monoclinic (P21/c) ZrO2 with Mg on 6.25% of the cation sites and Ta on 12.5% of the cation sites, stress-free, one quasi-random Zr26Ta4Mg2O64 cell by r2SCAN+rVV10 → CN_eff(Ta) 6.3, average first-shell bond length of Ta 2.032 Å, CN_eff(Zr) 6.7, average first-shell bond length of Zr 2.137 Å, CN_eff(Mg) 6.4, average first-shell bond length of Mg 2.158 Å